IrMoNb2 [P4/mmm] by r²SCAN -> unscreened plasma frequency 5.73 eV, √⟨v_F²⟩ 5.52 ×10⁵ m/s, ρλ 8.73 ×10⁻¹⁶ Ω m², minimum plasma energy ħω_p 5.49 eV, maximum Drude plasma frequency 6.19 eV, resistivity–mean free path product along the best axis 7.45 ×10⁻¹⁶ Ω m²